{"formula": "BaLaCuS3", "sg": "Cmcm", "xc": "GGA-PBEsol", "hole effective mass (harmonic mean over directions) [m₀]": 0.690}
{"formula": "zinc-blende cadmium selenide", "experiment": "CdSe (F-43m): Young's modulus = 53 GPa (film, on GaSb (211)B substrate, nanoindentation); CdSe (P63mc): hole mass = 0.6 m_e (density-of-states), shear modulus = 15.3 GPa", "xc": "DFT-LDA", "hole effective mass (harmonic mean over directions) [m₀]": 0.104, "Voigt–Reuss–Hill shear modulus [GPa]": 16.12, "Hill Young's modulus E_H [GPa]": 44.36, "second-order elastic constant C11 [GPa]": 71.58, "second-order elastic constant C12 [GPa]": 53.46}
{"formula": "C4H14I2CoN2O6", "sg": "P21/c", "xc": "HSE", "hole effective mass (harmonic mean over directions) [m₀]": 1.762, "maximum local spin moment [Bohr magnetons]": 2.696}
{"formula": "Al2Ga3N3As2", "sg": "C2", "case": "biaxial ε_∥ = -1.5%, (001) plane", "xc": "r²SCAN", "hole effective mass (harmonic mean over directions) [m₀]": 1.294, "strain-induced change in total energy [meV/atom]": 4.984, "average in-plane stress (σ_xx + σ_yy)/2 (tensile > 0) [GPa]": -3.618}
{"formula": "BaLa2SnO6", "sg": "R-3", "xc": "SCAN", "hole effective mass (harmonic mean over directions) [m₀]": 1.140}
{"formula": "MgZrRhIn", "sg": "F-43m", "xc": "r²SCAN", "hole effective mass (harmonic mean over directions) [m₀]": 0.747, "Voigt–Reuss–Hill shear modulus [GPa]": 49.55, "Hill Young's modulus E_H [GPa]": 131.2, "second-order elastic constant C11 [GPa]": 154.0, "second-order elastic constant C12 [GPa]": 109.2}
{"formula": "YSc3In2N6", "sg": "Amm2", "case": "biaxial ε_∥ = -3.6%, (001) plane", "xc": "GGA-PBEsol", "remark": "doubtful: two programs disagree under PBEsol", "hole effective mass (harmonic mean over directions) [m₀]": 0.499}
{"formula": "NaLiScSbS4", "sg": "P2/m", "xc": "revTPSS", "hole effective mass (harmonic mean over directions) [m₀]": 0.318}